First-principles data

When a freestanding sheet of InPN2 (P3m1) (1 layer) is calculated with PBE+D3(BJ) (remark: doubtful), the cleavage energy is 0.4 J/m2.
When a freestanding sheet of BiSbSe2Te (R3m) (1 layer) is calculated with revPBE+D3(BJ), the cleavage energy is 0.7 J/m2.